Simulation summary

gas-phase dissociative electron attachment e⁻ + W(NtBu)(NMe2)2 → W(NMe2)2 + NtBu⁻; B2GP-PLYP-D3(BJ)//ωB97X-D3(BJ) (remark: not checked against measurements; a ground state's spin is unsure); thermodynamic threshold (T = 0 K) 5.96 eV
initially bare TiN(100), then modified (added Cl: 8.4 per nm²), recoil ejection of Cl from the surface, kick along the outward normal to the Cl atom, which has 1 Cl-Ti bond to the surface and is outermost, 0.71 nm² cell at 0 K, one trajectory after a recoil of 3.678 eV; r2SCAN molecular dynamics; normal translational energy En of Cl at time 13.73 fs 2.66 eV; normal translational energy En of Cl at time 26.57 fs 1.75 eV; normal translational energy En of Cl at time 46.21 fs 0.96 eV; normal translational energy En of Cl at time 71.48 fs 0.57 eV
reaction AlH3(N(CH3)3)* → AlH2(N(CH3)3)* + H* on Al/Ni-terminated NiAl(110) precovered with 4.3 CO per nm², 0.94 nm² cell; rev-vdW-DF2 (remark: this method missed its lab check on clean surfaces' barriers); intrinsic activation energy of the surface step, from the adsorbed reactant 0.11 eV; transition-state energy referenced to the vapor-phase reactant -1.96 eV; TS energy shift, covered minus clean surface, gas-referenced -0.12 eV
CsCl-type PdIn, r2SCAN structure; PBEsol + Boltzmann transport with a constant mean free path (remark: the same calculation in r2SCAN missed its lab check); 295 K Hall concentration (unsigned, from the mean Hall coefficient) 13.4 ×10²² cm⁻³; Hall mobility per nm of mean free path at 295 K 0.522 cm2/V·s
a-HfO2/a-SiO2 interface with a nearby oxygen vacancy, 2.7 Å into the amorphous HfO2 from interface 1, at a site bonded to 3 Hf; HSE (remark: one site in one model; includes a wider rearrangement of the stack; not converged with the cell's size; a lower structure may be missing; this method missed its lab check); thermodynamic transition level ε(+2/+1) relative to the valence band maximum of amorphous HfO2 4.07 eV; (+2/+1) charge transition level below the CBM of amorphous HfO2 1.48 eV; thermodynamic transition level ε(+2/+1) relative to the valence band maximum of amorphous SiO2 4.86 eV; (+2/+1) charge transition level below the CBM of amorphous SiO2 2.61 eV
the gas-phase reaction Pt(CH3)2(CO)2 → Pt(CH3)2(CO) + CO; PBE0-D3(BJ) (remark: not checked against measurements); heat of reaction, ΔH, at 298 K 152.1 kJ mol⁻¹; ΔrS at 298 K, 1 bar 154 J/(mol K)
gaseous CoCl2(NHMe2)⁺, quintet, cation of: dichloro(dimethylamine)cobalt; ωB97X-D3(BJ); zero-point vibrational energy (ZPVE) 2.689 eV
quartz (silica) (No. 154), rhenium-for-silicon substitution (ReSi), charge -1, spin 2, about C2 symmetry, nucleus: Re with 4 O at 1.95 to 1.98 Å, part of the defect and with the most spin; r2SCAN on HSE06 geometries (remark: transition-metal guests' couplings missed their lab check; the ground state is unsure; the orbital term is left out, and may be large); isotropic ¹⁸⁷Re hyperfine coupling a 1240 MHz; axial ¹⁸⁷Re hyperfine coupling b (A∥ = a + 2b) -4.52 MHz
isolated slab with 6 metal-atom layers built from bulk ferroelectric Pca21 HfO2 in the (010) orientation, polar axis c, with 2 × (O replaced by 2 F) on each face per 26 Å² cell; r2SCAN+rVV10 (remark: not checked against measurements); specific surface energy (mean of both faces, relative to the crystal and free HF and H2O at 0 K) -1.04 J m⁻²; excess energy over the bulk monoclinic (P21/c) polymorph and free HF and H2O molecules at 0 K -238.8 meV per cation; parent bulk phase energy with the monoclinic (P21/c) bulk set to zero 44.8 meV per cation; reaction energy relative to the bare film per O replaced by 2 F, consuming HF and releasing H2O (negative if favorable) -2.765 eV; unsigned vacuum potential jump ΔV_vac between opposite faces 0.00 eV; ionisation potential shift relative to the clean slab (measured from the bulk valence band maximum, averaged over the two faces) -0.17 eV
free pair of neutral nitrogen and gallium atoms, lowest electronic state found, head-on collision, by centre-of-mass energy; scalar-relativistic r2SCAN (remark: not checked against measurements); classical turning point at 1000 eV 0.3794 angstrom; classical turning point at 3000 eV 0.2354 angstrom
phosphosilicate glass with one P to eight Si (modelled as Si32P4O74), one HCl molecule, at one cell's bottleneck, in a ring of 9 Si, 1 P and 10 O atoms, centred 2.23 Å from the nearest atom of the undisturbed glass, closest contact H to O 2.14 Å; r2SCAN on r2SCAN+rVV10 geometries (remark: not checked against measurements; the glass is a bond-switching model; for the intact gas, which may also react with the glass); gas permeation barrier, taken as the maximum insertion energy along the easiest path through the glass with respect to the free gas 1.26 eV; diffusion barrier (highest point on the lowest-barrier path through the glass, relative to the lowest-energy site) 1.36 eV
bixbyite indium oxide, gold-for-indium substitution (AuIn), S6-symmetric In site, charge +2, no free-carrier scattering, 1e20 defects/cm³; r2SCAN + T-matrix and Boltzmann transport (remark: this method missed its lab check on dopants that give free carriers; the defect's scattering is probably a little low); lattice thermal conductivity at 300 K with a boundary scattering length of 20 nm 3.55 W/(m K); lattice thermal conductivity at 300 K with a boundary scattering length of 100 nm 5.83 W/(m K); lattice thermal conductivity at 300 K with a boundary scattering length of 1000 nm 9.74 W/(m K)